DFT results

crystal  system  theory  remark  core-level Al 2p3/2 binding-energy shift (relative to the substrate's own line) [eV]  initial-state part of the Al 2p3/2 shift (relative to the substrate's own line) [eV]  final-state (screening) part of the Al 2p3/2 shift (relative to the substrate's own line) [eV]
clean amorphous Al2O3  surface Al atom (bonded to 4 O; 2.2 Å below the adsorbate-free surface's top heavy atom) beside intact adsorbed pyridine, surface coverage 0.90 nm⁻²  r2SCAN ΔSCF on r2SCAN+rVV10 geometries  one small patch, and a learned potential made the glass; a bond of the surface opens  0.35  0.24  0.11